{"compound": "non-crystalline SiO₂ with 4.1 surface OH groups per square nanometer", "system": "MoO2Cl2 adsorbed on a full inhibitor layer of butanoic acid (bound by nPrCOOH + OH* → C4H7O2* + H2O; 3.4 per nm²), at a gas pressure of 10 Pa, in a 1.45 nm² simulation cell", "method": "transition-state theory on HSE06-D3(BJ)//r²SCAN+rVV10", "remark": "not checked against measurements; one patch of a glass that a learned potential made; the slab has a lower form; with estimated vibrations", "log10(equilibrium coverage) of the molecularly adsorbed species at 400 °C, as a fraction of sites and with reactions neglected": -7.5}
{"compound": "non-crystalline HfO₂ with 6.7 surface OH groups per square nanometer", "system": "aniline adsorbed, at a gas pressure of 10 Pa, in a 1.19 nm² simulation cell", "method": "transition-state theory on rev-vdW-DF2//r²SCAN+rVV10", "remark": "not checked against measurements; one patch of a glass that a learned potential made", "log10(equilibrium coverage) of the molecularly adsorbed species at 250 °C, as a fraction of sites and with reactions neglected": -3.7}
{"compound": "clean W(110)", "system": "tetrakis(dimethylamido)hafnium adsorbed on a full inhibitor layer of N,N-dimethylaniline (bound by PhNMe2 → C8H10N* + ½ H2; 2.0 per nm²), at a gas pressure of 10 Pa, in a 1.48 nm² simulation cell", "method": "transition-state theory on r²SCAN+rVV10", "remark": "not checked against measurements; with estimated vibrations", "log10(equilibrium coverage) of the molecularly adsorbed species at 250 °C, as a fraction of sites and with reactions neglected": -7.3}
{"compound": "clean Ru(0001)", "system": "1,2-ethanedithiol adsorbed, at a gas pressure of 10 Pa, in a 1.01 nm² simulation cell", "method": "transition-state theory on r²SCAN+rVV10", "log10(equilibrium coverage) of the molecularly adsorbed species at 250 °C, as a fraction of sites and with reactions neglected": 0.0}